We ran rev-vdW-DF2 on the band of the Ge-Si stretch of SiH bonded to two Cl and Ge (mixed with the skeletal bend at SiH bonded to two Cl and Ge; one mode per cell) at the reacting site after the step SiH2Cl2(g) → SiHCl2* + H* (at neighbouring atoms of two dimers in one row (bare Ge and bare Ge)) on clean Si(001)-2×1 (2.4 nm² cell) (remark: the product may have lower forms) and found that its ν̃_harm is 339 cm⁻¹. We ran DFT-PBEsol on the band of the O-H stretch of OH bonded to Si (one mode per cell) at the reacting site after the step O-H* + SiH3(NiPr2) → O-SiH3* + HNiPr2 on Q³ α-cristobalite SiO2(101) surface (4.9 SiOH nm⁻²) (1.6 nm² cell) (remark: such values missed their lab check in r2SCAN+rVV10; the product may have lower forms) and found that its ν̃_harm is 3554 cm⁻¹.